C10Br22 [P-1], -1.6% biaxial strain in the (100) plane; HSE06+D3(BJ); density of states within about 0.4 eV of the Fermi energy: 0.157 states/eV per atom; elastic strain energy: 0.975 meV atom⁻¹; average in-plane stress (tensile positive): -0.379 GPa
TiMnIrRu [F-43m]; PBEsol; density of states within about 0.4 eV of the Fermi energy: 0.688 states/eV per atom; spin polarisation of the electronic states near the Fermi level: 69.70 %; maximum atom-resolved spin moment: 3.353 μ_B
SnZr3Se6Te2 [#156], under 4.5 GPa pressure; N12-SX; density of states within about 0.4 eV of the Fermi energy: 0.147 states/eV per atom
Ta6HfRu [#69]; r2SCAN; density of states within about 0.4 eV of the Fermi energy: 0.966 states/eV per atom
SnPt3S4Se4 [#156], under 0.5 GPa pressure; rev-vdW-DF2; density of states within about 0.4 eV of the Fermi energy: 0.209 states/eV per atom
Mn4CuTe8 [F-43m]; mBEEF; density of states within about 0.4 eV of the Fermi energy: 0.407 states/eV per atom; spin polarisation of the electronic states near the Fermi level: 71.88 %; maximum atom-resolved spin moment: 3.859 μ_B
C12H12Br4CuN2 [#2], +0.8% biaxial strain parallel to (100); r²SCAN+rVV10 (remark: doubtful: a missing or small moment may come from starting with too little spin, or none); density of states within about 0.4 eV of the Fermi energy: 0.085 states/eV per atom
NiCu4 [#84], under 4 GPa pressure; LDA (VWN); density of states within about 0.4 eV of the Fermi energy: 0.492 states/eV per atom